DFT results

When Co2Ag2Cu3 in R3m (at 3 GPa) is calculated with TM, the electronic density of states near the Fermi level (within about 0.2 eV) is 0.536 states/eV per atom, the spin polarisation near the Fermi level is -44.79 % and the maximum local spin moment is 1.781 μB.

We ran MACE-MPA-0 (machine-learned potential) on cubic titanium monoxide (TiO) in Fm-3m and found that its bulk modulus is 218 GPa.

When monoclinic Ga₃Ru₂Mg₂ in C2/m is calculated with DFT (PBEsol), the electronic density of states near the Fermi level (within about 0.2 eV) is 0.467 states/eV per atom.

We ran PBE+U on orthorhombic MnRbGeO₄ in Pna2₁ and found that its length of lattice vector a is 8.744 angstrom, its length of lattice vector b is 9.737 angstrom and its c-axis length is 5.400 angstrom.

We ran EV93 on orthorhombic Y₂S₂Te in Immm and found that its calculated bandgap energy is 2.17 eV.

When tetragonal NiTi₈ in I4/mmm is calculated with DFT-LDA (remark: doubtful: it includes the strain energy of another functional's geometry), the ΔEf is -0.01 eV per atom.

We ran hybrid DFT (HSE06) on trigonal ZnMg₂CdS₄ in P3m1 (P3m1 ordering, 30% unlike pairs) and found that its ΔE relative to the P3m1 ordered structure (20% unlike pairs) is -0.228 meV per atom.

When cubic K₃SeO₄F in P-43m (lattice parameters set to K₃TeO₄F values) is calculated with hybrid DFT (HSE06), the calculated min. direct gap is 5.970 eV.

We ran MEAM (force field) on L10 PtCo (+1.5% equibiaxial strain in (001)) and found that its energy difference ΔE with respect to the unstrained lattice is 5.492 meV per atom and its mean in-plane stress σ∥ (positive = tensile) is 4.228 GPa.

When tetragonal CdPdLa₂Sb₂O₂ in P-4m2 is calculated with hybrid DFT (HSE06), the electronic density of states near the Fermi level (within about 0.2 eV) is 0.189 states/eV per atom.

We ran MACE-MPA-0 (machine-learned potential) on tetragonal cobalt distannide (CoSn₂) in I4/mcm and found that its ΔEf is -0.07 eV per atom.

We ran DFT (PBEsol) on hexagonal Ir₅Ca in P6/mmm and found that its calculated bandgap energy is 0.00 eV.

When cubic InCu₄Co in F-43m ((001) plane strained biaxially by +1.6%, remaining dimensions unchanged) is calculated with PBEsol+DMFT, the calculated bandgap energy is 0.00 eV.

We ran r2SCAN+D3(BJ) on monoclinic C₃H₉ClSi in P2₁/m (+5.4% shear, axes [001] and [010]) and found that its energy difference ΔE with respect to the unstrained lattice is 0.283 meV per atom and its shearing stress is 0.167 GPa.

When TaMoCr2C2 in Pm is calculated with SevenNet-l3i5 (machine-learned potential), the lowest optical phonon frequency at Γ (imaginary shown as negative) is 96.15 cm⁻¹.

We ran r2SCAN-L on triclinic C₁₀H₈Cl₂CuI₂N₂ in P-1 and found that its maximum local spin moment is 0.540 μB.

We ran DFT (r2SCAN) on cubic BiBa₃O in Pm-3m (-1% equibiaxial strain in (111)) and found that its length of lattice vector a is 5.421 angstrom, its density is 6.640 g/cc, its avg. NN distance rNN is 2.931 angstrom, its shortest center-to-vertex distance in the O coordination polyhedron is 2.711 angstrom, its maximum first-shell bond length around oxygen is 2.711 angstrom and its εzz (z normal to the (111) plane) is 0.754 %.

We ran PET-OMat-S (machine-learned potential) on tetragonal Mn₃CrV₄ in P4/mmm and found that its ΔEf is -0.26 eV per atom.

When Sc2Pb3Ge in Pm is calculated with HISS, the calculated bandgap energy is 0.00 eV.

When InAl5P2As4 in Cm is calculated with hybrid DFT (HSE06), the calculated min. direct gap is 2.296 eV.

When hexagonal CuBaSb in P6₃/mmc (+1.5% equibiaxial strain in (10-10)) is calculated with DFT (r2SCAN), the energy difference ΔE with respect to the unstrained lattice is 3.702 meV per atom and the mean in-plane stress σ∥ (positive = tensile) is 1.433 GPa.

When orthorhombic Co₂Sc₂Ge₃ in Cmcm is calculated with DFT (r2SCAN), the density is 6.504 g/cc, the avg. NN distance rNN is 2.451 angstrom, the length of lattice vector a is 3.873 angstrom, the length of lattice vector b is 16.89 angstrom, the c-axis length is 6.646 angstrom and the mean distance d_avg of the 10 nearest atoms from the Co site is 2.602 angstrom.

We ran r2SCAN+SOC on trigonal CeLi₃Sb₂ in P-3m1 (+3.6% shear, axes [11-20] and [1-100]) and found that its maximum local spin moment is 0.993 μB and its maximum absolute site-resolved orbital moment m_orb is 0.206 μB.

When LaAsO4 in I41/a (on the lattice of LaSbO4) is calculated with hybrid DFT (HSE06) (remark: doubtful), the hole effective mass (harmonic mean over directions) is 2.628 m0.

We ran hybrid DFT (HSE06) on monoclinic Pb₂CPNIBr in Pm and found that its calculated bandgap energy is 2.42 eV.

We ran hybrid DFT (HSE06) on hexagonal close-packed lithium and found that its electronic density of states near the Fermi level (within about 0.2 eV) is 0.407 states/eV per atom, its mean carrier speed at the Fermi energy is 9.653 10⁵ m/s and its E − E_bcc is -6.00 meV per atom.

We ran PET-OMAD-S (machine-learned potential) on rhombohedral B₂Al₅P₇ in R3m and found that its ΔEf is -0.31 eV per atom.

When hexagonal CaSb in P6₃/mmc (+4.5% equibiaxial strain in (0001)) is calculated with WC (remark: doubtful: the k-mesh, or the interpolation on it, may be too coarse), the cell volume per atom is 33.6 Å3/atom.

We ran HISS+SOC on monoclinic C₆H₈As₂ in P2₁/c and found that its calculated min. direct gap is 2.019 eV and its hole effective mass (harmonic mean over directions) is 0.487 m0.

When trigonal Nb₂SSeTe₂ in P3m1 is calculated with rVV10, the electronic density of states near the Fermi level (within about 0.4 eV) is 0.790 states/eV per atom.

We ran HSE06+BSE on monoclinic C₅H₁₃Cl₃N₂Zn in P2₁ (at p = 8 GPa) and found that its lowest direct exciton binding energy is 1.220 eV, its lowest dipole-allowed exciton energy is 5.976 eV and its n(589 nm) with excitonic effects is 1.855.

We ran EV93 on hexagonal CoFeSi in P6₃/mmc and found that its electronic density of states near the Fermi level (within about 0.2 eV) is 0.928 states/eV per atom, its spin polarisation near the Fermi level is -46.69 % and its maximum local spin moment is 2.112 μB.